According to PBE+U, EuMn4B4 (P42/n) has a highest spin magnetic moment among all atomic sites of 6.600 μ_B.